{"formula": "Cl-substituted SnO₂ (P42/mnm, O-site dopant fraction x = 3.12%, N_Cl = 1.7×10²¹ cm⁻³)", "case": "periodic array of neutral dopants, at the undoped r2SCAN lattice, site symmetry mm2", "xc": "DFT-r2SCAN", "remark": "not checked against measurements; another form is close in energy, and other methods may prefer it", "Δc/c upon cell relaxation [%]": 0.874, "relative linear expansion perpendicular to c expected on cell optimization [%]": 1.159, "dopant-induced linear strain normalized to dopant density [Å^3]": 6.17, "theoretical band gap change due to dopant-induced lattice strain alone [eV]": -0.362}